SiSe2F5 (C2/m) / rVV10 / E_form -2.22 eV per atom
BaSrPBr (R3m, no. 160) / PET-OMAD-S (machine-learned potential) / E_form -1.60 eV per atom
MgZrAuPd (F-43m) / DFT-HSE06 / E_form -0.70 eV per atom
Zr2VFe3 (R-3m, no. 166) / DFT-PBEsol / E_form -0.30 eV per atom
ZrIr2In (P4/mmm, no. 123) / DFT-PBEsol / E_form -0.54 eV per atom
ZrSc7As4 (I-42m, no. 121) / DFT-PBEsol / E_form -1.03 eV per atom
KSnGaF6 (P312, no. 149) / LAK (remark: doubtful: it includes the strain energy of another functional's geometry) / E_form -2.85 eV per atom
CdSnTeO6 (P312, no. 149) / RPA@r²SCAN / E_form -1.46 eV per atom
Ag6Si (C2/m) / DFT-HSE06 / E_form 0.10 eV per atom
In4NAs3 (Pmm2, no. 25) / DFT (LDA) (remark: doubtful: it includes the strain energy of another functional's geometry) / E_form -0.09 eV per atom
Na2YSbSe4 (P2/m, no. 10) / DFT-r2SCAN / E_form -1.36 eV per atom
ordered AgI0.75Br0.25 (I-42m, no. 121) / r²SCAN+D3(BJ) / E_form -0.46 eV per atom
InMg5 (P4/mmm) / LAK / E_form -0.01 eV per atom
Cu2CdTiS2Se2 (Fmm2, no. 42) / DFT-r2SCAN / E_form -0.79 eV per atom
Sn6SSe4Te (P3m1) / DFT-r2SCAN / E_form -0.38 eV per atom
BeZn3S2Te2 (Amm2, no. 38) / DFT-PBEsol / E_form -0.55 eV per atom